Simulation summary

| compound | symmetry | functional | remark | formation energy [eV per atom] |
|---|---|---|---|---|
| CaYPt₂ | Amm2 | PBEsol | - | -1.0 |
| Cu₈Ni₄InSn₃ | I4mm | SOGGA11 | doubtful: it includes the strain energy of another functional's geometry | 0.0 |
| Ga₅AlP₅Sb | Pmm2 | PET-OMat-S+D3(BJ) (machine-learned potential) | - | -0.3 |
| Pd₃AgCu₃AuIn₄ | P3m1 | r2SCAN | - | -0.2 |
| Sc₄Li₂Al₃Ga | Amm2 | HSE06 | - | -0.3 |
| HfTiNi₈ | P4/m | LDA | - | -0.3 |
| FeCo₄Pt₅ | Pmmm | PBEsol | - | -0.1 |
| Ga₃Al₂PSb₄ | R3m | HSE06 | doubtful: it includes the strain energy of another functional's geometry | -0.3 |